Simulation summary

With LDA, we obtain for Fe2 N1 Ni1 O1 [I4mm] a density of states within about 0.2 eV of the Fermi level of 0.890 states/eV per atom, a spin polarisation near the Fermi level of -54.16 % and a largest spin moment on one atom of 3.412 μB.
With LDA, we obtain for ordered CdS0.5Se0.5 [P4/nmm] a density of states within about 0.2 eV of the Fermi level of 0.222 states/eV per atom.